Computed values

| crystal | functional | closest H separation at the diffusion saddle point (lowest-barrier hop) [Å] | transition-state height above the clean surface's topmost atom, for the lowest-barrier hop [Å] | Bader charge at the saddle point of the lowest-barrier hop [e] | magnitude of the adatom's Hirshfeld magnetic moment (spin only) at the easiest hop's transition state [μB] |
|---|---|---|---|---|---|
| single Zn adatom on α-quartz SiO2(0001) with 9.7 geminal silanols per nm² | r²SCAN+rVV10 | 3.33 | 2.98 | 0.02 | 0.00 |